1. Al substituting for Sc at the asymmetric 35.4° grain boundary (1 -4 1)/(-11 -4 5) (Σ27) in L12 Al3Sc, lowest arrangement found, 1.88 antisite atoms per nm²: DFT (PBEsol) (remark: not checked against measurements) ⟨E_seg⟩ per antisite atom (bulk Al₃Sc substitutional reference, negative if bound) -1.41 eV
2. Cu on the Al site at the coincidence interface between Al₃Sc(111) and O-terminated α-quartz SiO₂(0001), substituting on the most compressed Al site, one solute atom per 0.87 nm², matched at 3:4 surface cells, rotated by 30°, SiO2 strained by 1.7% and 1.7%: DFT (r2SCAN) (remark: not checked against measurements; an idealized interface, with no sites tried inside the SiO2; the partner has distorted; a lower structure may exist; the solute relaxes over 1 Å off that site) ΔE_seg from a substitutional site in bulk Al₃Sc (negative = attractive) 0.36 eV
3. Si replacing Al at the coincidence heterointerface of Al₃Sc(111) and the Ta-terminated (0001) face of WC-prototype TaN, one solute atom per 0.87 nm², matched at 1:4 surface cells, rotated by 0°, TaN strained by -1.6% and -1.6%: RPBE (remark: not checked against measurements; an idealized interface, with no sites tried inside the TaN) minimum segregation energy over all sites, relative to a substitutional site in bulk Al₃Sc (negative if bound) -0.28 eV
4. Cu substituting for Sc at the coincidence interface of Al₃Sc(111) with Ti-terminated TiN(111), one solute atom per 0.87 nm², matched at 1:4 surface cells, rotated by 0°, TiN strained by -3.4% and -3.4%: RPBE (remark: not checked against measurements; an idealized interface, with no sites tried inside the TiN) minimum segregation energy over all sites, relative to a substitutional site in bulk Al₃Sc (negative if bound) -1.04 eV
5. S incorporated on an interfacial Sc lattice site in a commensurate Al₃Sc(111)/Ru(0001) heterostructure, one solute atom per 0.87 nm², matched at 3:13 surface cells, rotated by 16.1°, Ru strained by 2.7% and 2.7%: DFT (r2SCAN) (remark: not checked against measurements; an idealized interface, with no sites tried inside the Ru) minimum segregation energy over all sites, relative to a substitutional site in bulk Al₃Sc (negative if bound) -1.33 eV